Calculated properties

1. TaHf₂Se₂Te₄ in P3m1, No. 156: HSE06 (remark: doubtful: it includes the strain energy of another functional's geometry) enthalpy of formation -0.96 eV atom⁻¹
2. AgLiBeGeS₄ in I4̄, No. 82: PET-MAD-S 1.6 (machine-learned potential) enthalpy of formation -0.81 eV atom⁻¹
3. Al₂In₂N₃As in Cmm2, No. 35: r2SCAN enthalpy of formation -0.47 eV atom⁻¹
4. HgP₂ in P6₃/mmc, No. 194: LDA (remark: doubtful: it relaxed to a cell whose proportions differ from the given one's by over 8%) enthalpy of formation 0.04 eV atom⁻¹